At the rev-vdW-DF2//r2SCAN+rVV10 level, the etch step (*Ge)2(*GeH)GeH + H2O(g) + NH3(g) → (*Ge)2(*GeH)Ge(OH) + H2(g) + NH3(g) (H2O replacing H, with NH3 as the proton's relay) on H-Ge(100) surface (2×1, 1 H on each dimer atom) (1.28 nm² supercell) (remark: not checked against measurements) shows an energy of co-adsorption of both molecules prior to reaction (exothermic negative) of -0.65 eV, a net energy change from isolated reactants to isolated products of -0.05 eV, a ΔE_rxn from isolated reactants to adsorbed products (before desorption) of -0.48 eV and a total desorption energy of the two gaseous products of 0.43 eV.
At the r2SCAN+rVV10 level, a free-standing (112)-oriented anatase TiO₂ film (I41/amd, 8 cation layers thick) (unpassivated) (remark: this method missed its lab check) shows a bulk-referenced out-of-plane strain between cation planes 1 and 2 (labeled from the surface, two-face average) of -2.0 %, a bulk-referenced out-of-plane strain between cation planes 2 and 3 (labeled from the surface, two-face average) of -0.3 %, a bulk-referenced out-of-plane strain between cation planes 3 and 4 (labeled from the surface, two-face average) of -0.3 % and a bulk-referenced out-of-plane strain between cation planes 4 and 5 (labeled from the surface, two-face average) of -0.2 %.
At the LAK on r2SCAN geometries level, an In atom (bonded to 5 O; 2.68 Å from the defect) at interstitial H (charge -1; as H on metal; nearest metals Zn at 1.7 Å, Zn at 1.7 Å, In at 2.7 Å, In at 3.0 Å and Zn at 3.0 Å) in amorphous In-Zn oxide (In:Zn = 1:5) (remark: such values missed their lab check, which had only other elements; a learned potential made the glass; usually not the lowest form at this charge) shows an indium-115 quadrupolar coupling C_Q of 292 MHz.
At the DD-RSH-CAM level, interstitial W in C (space group Fd-3m) (remark: a lower state may be missing; not converged with the cell's size; this method missed its lab check on levels) shows a FWHM at 300 K of the luminescence from electron capture by a centre of charge +1 of 0.50 eV.
According to harmonic transition-state theory on r2SCAN+rVV10//rev-vdW-DF2, the fragmentation of adsorbed MoO(OH) into MoO and OH adspecies on Si-terminated t-MoSi₂(112) (remark: the same calculation in rev-vdW-DF2 missed its lab check on barriers) has a 200 °C forward rate constant, log10(k/s⁻¹) of 2.1, a 300 °C forward rate constant, log10(k/s⁻¹) of 3.8, a 400 °C forward rate constant, log10(k/s⁻¹) of 5.0 and a log10(k_rev/s⁻¹) at 300 °C, per site at unit coverages of 1.3.
At the ωB97X-D3(BJ) level, gaseous Rh(Me-amd)(cod) (name: (1,5-cyclooctadiene)(N,N'-dimethylacetamidinato)rhodium) shows a Rh partial atomic charge (Hirshfeld) of 0.33 e, a Hirshfeld charge on the N,N'-dimethylacetamidinato ligand of -0.18 e and a Hirshfeld charge on the 1,5-cyclooctadiene ligand of -0.15 e.
At the r2SCAN+rVV10 + transition-state theory with a kT/h prefactor level, a threefold-coordinated Si atom with one dangling bond and three N neighbours, near the interface between Si₃N₄ and the polar faces of GaN (1.0 Å into the amorphous Si3N4 from interface 2, the N face, (000-1), of GaN against Si3N4, total charge 0, reaction: Si• + HF → Si-F + H) (remark: one path at one site in one model; the released atom ends up bonded, not free; not checked against measurements) shows a log10(k_forward [s⁻¹]), ZPE included, at 125 °C of 9.6 and a log10(k_forward [s⁻¹]), ZPE included, at 400 °C of 11.2.
According to HSE06-D3(BJ)//r2SCAN+rVV10, the reaction C3H9OSi* + H* → C3H10OSi at a full inhibitor layer of chlorotrimethylsilane (bound by SiMe3Cl + H* → SiC3H9* + HCl; 2.7 per nm²) on amorphous Al₂O₃ with 7.2 OH/nm² (1.11 nm² surface unit cell) (remark: r2SCAN+rVV10 missed its lab check on layers' densities and losses; one patch of a glass that a learned potential made; the slab has a lower form) has an activation energy of 0.48 eV, a reaction energy before product desorption of 0.35 eV, a reaction energy after desorption of the gaseous product of 1.48 eV and a desorption energy of the gaseous by-product of 1.13 eV.